| formula | case | functional | remark | result |
|---|---|---|---|---|
| substitutional hydrogen on an oxygen site, H_O, in amorphous indium tin zinc oxide (In:Sn:Zn = 4:1:1) | site-averaged | HSE06 (relaxed in HSE06) + transition-state theory with r2SCAN prefactors | a learned potential made the glass; not checked against measurements; in r2SCAN it would probably ionise first at some sites | base-10 logarithm of the transition-state-theory rate (per second) for metal-bound H to hydroxyl conversion over the lowest barrier, q = +1, 100 °C 1.3; base-10 logarithm of the transition-state-theory rate (per second) for metal-bound H to hydroxyl conversion over the lowest barrier, q = +1, 250 °C 4.7; base-10 logarithm of the transition-state-theory rate (per second) for metal-bound H to hydroxyl conversion over the lowest barrier, q = +1, 400 °C 6.7 |
| sixfold-coordinated site on the α-AlF₃ (01-12) surface | ligand transfer F* + Ga(CH3)3 → CH3* + GaF(CH3)2, which hands CH3 to a top Al atom (originally bonded to 6 F), in-plane supercell area: 1.92 nm2 | rev-vdW-DF2//r2SCAN+rVV10 | r2SCAN+rVV10 missed its lab check on barriers; a higher saddle may lie on the way; the barrier may be largely the molecule's release from another site; the saddle may be that of another motion | energy barrier from the adsorbed state 1.28 eV; transition state energy with respect to the separated reactants 0.08 eV; reverse barrier from the adsorbed products 1.45 eV |
| glassy GeO₂ | reaction Ge-O + HCl → Ge-Cl + H-O of one molecule with one Ge-O bond, one 1.74 Å bond taken as typical, in a 126° Ge–O–Ge linkage with 4 O on the attacked Ge and 2 Ge on the leaving-group O, reactant state with the molecule nearby | r2SCAN+rVV10 | a learned potential made the glass | partial charge of the attacked germanium from Bader analysis 2.50 e; atoms-in-molecules (AIM) net charge of the leaving oxygen -1.26 e; Bader effective charge of the Cl atom originating from the molecule -0.35 e; net atomic charge of the transferred H from Bader analysis 0.36 e |
| surface reaction AlI₃(ads) → AlI₂(ads) + I(ads) on Al/Ni-terminated NiAl(110) initially covered with PF₃ at 3.2 per nm² | periodic surface cell of 0.94 square nanometres | harmonic transition-state theory on optB88-vdW//rev-vdW-DF2 | the same calculation in rev-vdW-DF2 missed its lab check on clean surfaces' barriers; the saddle has no imaginary mode on a rigid slab; the layer rearranges into a higher form than its reference, and a lower one may exist; any barrier to entering the layer is left out; an earlier saddle may be higher; may be too fast, as any rise to the separated fragments isn't counted | log10 of the reactive uptake coefficient at 300 °C, excluding site blocking by the layer 0.0 |